{"formula": "GdYCu2O4", "sg": "R-3m", "xc": "DFT (r2SCAN)", "compression modulus [GPa]": 125}